First-principles data

We ran r2SCAN on CsVCl6 in F-43m and found that its calculated smallest valence-to-conduction band gap at the same k-point is 1.149 eV. We ran PBEsol+U on trigonal Mg3Cd3Se2Te4 in P3m1, trigonal and found that its calculated smallest valence-to-conduction band gap at the same k-point is 0.885 eV. We ran HSE06@PBE on PbCdSeTe in P3m1 and found that its calculated smallest valence-to-conduction band gap at the same k-point is 1.474 eV. When orthorhombic PH3 (phosphane) in Ama2, orthorhombic is calculated with HSE06+D3(BJ), the calculated smallest valence-to-conduction band gap at the same k-point is 5.610 eV. We ran optB88-vdW on rhombohedral Y2S2Se in R-3m, rhombohedral and found that its calculated smallest valence-to-conduction band gap at the same k-point is 2.785 eV. We ran r2SCAN on SrCaSCl2 in P2/m and found that its calculated smallest valence-to-conduction band gap at the same k-point is 4.146 eV. When monoclinic C5FeO5 in C2/c, monoclinic (external pressure of 1 GPa) is calculated with LDA+U, the calculated smallest valence-to-conduction band gap at the same k-point is 3.573 eV. We ran r2SCAN-L on monoclinic C6H6IN in P2_1/m, monoclinic and found that its calculated smallest valence-to-conduction band gap at the same k-point is 3.682 eV. We ran optB88-vdW on Te4As3PS2 in Cm and found that its calculated smallest valence-to-conduction band gap at the same k-point is 0.408 eV. When monoclinic Hf3PtS2Se6 in P2/m, monoclinic is calculated with TASK, the calculated smallest valence-to-conduction band gap at the same k-point is 1.108 eV. We ran GW (G₀W₀@r2SCAN) on triclinic C16H22O8 in P-1, triclinic (external pressure of 1 GPa) and found that its calculated smallest valence-to-conduction band gap at the same k-point is 5.341 eV. We ran rVV10 on orthorhombic C12H8O4S4 in C222_1, orthorhombic (+2.4% biaxial strain parallel to (001), zero out-of-plane strain) and found that its calculated smallest valence-to-conduction band gap at the same k-point is 1.540 eV.